{"compound": "Mn₅Fe", "space_group": "Cmmm, #65", "method": "EV93", "D(E) averaged from about 0.2 eV below to about 0.2 eV above EF [states/eV per atom]": 0.890, "DOS spin polarization near EF [%]": -55.85, "largest single-site spin moment (m_max) [μ_B]": 3.578}
{"compound": "γ-TiAl", "space_group": "P4/mmm", "method": "GW (G0W0@PBEsol)", "D(E) averaged from about 0.2 eV below to about 0.2 eV above EF [states/eV per atom]": 0.857, "avg. Fermi velocity vF [10⁵ m/s]": 3.975}
{"compound": "Hf₂Si", "space_group": "I4/mcm, #140", "method": "HSE06", "D(E) averaged from about 0.2 eV below to about 0.2 eV above EF [states/eV per atom]": 0.188}
{"compound": "Pt5S", "space_group": "C2/m", "method": "optB86b-vdW", "D(E) averaged from about 0.2 eV below to about 0.2 eV above EF [states/eV per atom]": 0.832}
{"compound": "Ni5GaSe2", "space_group": "I4/mmm", "system": "-1% biaxial strain in the (001) plane", "method": "r2SCAN+rVV10", "D(E) averaged from about 0.2 eV below to about 0.2 eV above EF [states/eV per atom]": 0.481, "E_strained − E_unstrained [meV atom⁻¹]": 1.733, "mean in-plane stress (negative in compression) [GPa]": -2.065}
{"compound": "ZnIn₈", "space_group": "I4/mmm, #139", "system": "at a pressure of 2 GPa", "method": "SCAN+rVV10", "D(E) averaged from about 0.2 eV below to about 0.2 eV above EF [states/eV per atom]": 0.384}
{"compound": "Ba₂PtNiSb₂", "space_group": "P-6m2, #187", "method": "WC", "D(E) averaged from about 0.2 eV below to about 0.2 eV above EF [states/eV per atom]": 0.961, "largest single-site spin moment (m_max) [μ_B]": 0.000, "DOS spin polarization near EF [%]": -10.19}
{"compound": "Ta₂MoMn", "space_group": "Fm-3m, #225", "method": "PBEsol", "D(E) averaged from about 0.2 eV below to about 0.2 eV above EF [states/eV per atom]": 0.688, "avg. Fermi velocity vF [10⁵ m/s]": 4.581, "Hill-averaged shear modulus GH [GPa]": 107.4, "Hill-averaged Young's modulus [GPa]": 281.5, "elastic stiffness c11 [GPa]": 443.3, "elastic stiffness c12 [GPa]": 150.9}